ordered AlP₀.₇₅As₀.₂₅ (R3m) by WC (remark: doubtful: it includes the strain energy of another functional's geometry) -> formation energy -0.56 eV per atom
SiGe₅ (Imm2) by DFT-LDA -> formation energy 0.01 eV per atom
ordered In₀.₅Al₀.₅P₀.₅Sb₀.₅ (R3m) by DFT (PBEsol) -> formation energy -0.14 eV per atom
Na₃SeO₄F (P4̄3m) by DFT (PBEsol) -> formation energy -1.68 eV per atom
CaScS₂ (R3̄m) by HSE06 hybrid DFT (remark: doubtful: it includes the strain energy of another functional's geometry) -> formation energy -2.13 eV per atom
CaYCuS₃ (C2/m) by SG4 -> formation energy -1.58 eV per atom
PtTe₅ (P2/m) by DFT (PBEsol) -> formation energy -0.18 eV per atom
AuIn (P6₃/mmc) by r2SCAN meta-GGA -> formation energy -0.28 eV per atom; vs experiment: AuIn (phase not stated): formation enthalpy = -10.8 kcal/mol (298.15 K)
BaMgAg2 (R-3m) by DFT (PBEsol) -> formation energy -0.24 eV per atom
Sc₃NiAl₃Si₂ (P6̄2m) by MACE-MPA-0 (machine-learned potential) -> formation energy -0.75 eV per atom
NbIrZn (P6̄2m) by DFT (PBEsol) -> formation energy -0.41 eV per atom
TiTaSi2 (Immm) by rev-vdW-DF2 -> formation energy -0.37 eV per atom
La₂Y₂BiSb (Imma) by HSE06 hybrid DFT -> formation energy -0.98 eV per atom
Ti₃MoRu₂ (Cmmm) by revTPSS (remark: doubtful: it includes the strain energy of another functional's geometry) -> formation energy -0.52 eV per atom
Ti3Ru4Pt (Pmmm) by LAK (remark: doubtful: it includes the strain energy of another functional's geometry) -> formation energy -0.58 eV per atom
Mg₄CuGa (I422) by r2SCAN meta-GGA -> formation energy -0.11 eV per atom